{"compound": "Fe4GaMoO8", "space_group": "Cm, #8", "method": "r2SCAN+U", "volume per atom [Å3/atom]": 11.1}
{"compound": "cubic Cl3PbRb", "method": "r2SCAN", "net magnetization [μB/atom]": 0.00}
{"compound": "CuFe2NaO4", "space_group": "P-3m1, #164", "method": "r2SCAN+U", "maximum local magnetic moment [Bohr magnetons]": 4.00, "volume magnetization μ0M [T]": 0.00, "energy gain of the FM state over the most stable alternative spin configuration [meV per magnetic atom]": -4}
{"compound": "BePbPd6", "space_group": "P4/mmm, #123", "method": "r2SCAN", "theoretical density [g/cm3]": 11.67, "energy relative to competing phases [meV per atom]": 130, "atomization energy per atom [eV per atom]": 4.12, "DOS at the Fermi level [per eV per atom]": 0.40}
{"compound": "H2N3Nb4", "space_group": "P-3m1, #164", "method": "r2SCAN", "net magnetization [μB/atom]": 0.00}
{"compound": "K2Mn3SnAs4", "space_group": "Cm", "method": "r2SCAN+rVV10", "volume per atom [Å3/atom]": 24.6}
{"compound": "Al2MnTe4", "space_group": "I-4, #82", "method": "r2SCAN+rVV10", "maximum local magnetic moment [Bohr magnetons]": 4.38, "volume magnetization μ0M [T]": 0.00, "energy gain of the FM state over the most stable alternative spin configuration [meV per magnetic atom]": -5}
{"compound": "Cl2N2S3", "space_group": "P2_1, #4", "method": "r2SCAN+D4", "theoretical density [g/cm3]": 2.05, "energy relative to competing phases [meV per atom]": 331}